DFT results

## amorphous indium zinc oxide (In:Zn = 5:1 in atomic ratio) with interstitial oxygen, peroxide dumbbell when relaxed at charge 0, O–In bonds of 2.16/2.24 Å at one end and 2.16/2.28 Å at the other, ε_F at CBM, vs. ½O2
DD-PBE0 results
remark: a learned potential made the glass; not checked against measurements, and a related check on crystals missed; one site in one model; includes a lasting rearrangement of the glass
formation energy (charge -2): -0.64 eV

## NH2NH/Mo(111) adsorption system
rev-vdW-DF2 results
remark: this method missed its lab check
formation energy (against NH3(g) and H2(g)): -0.17 eV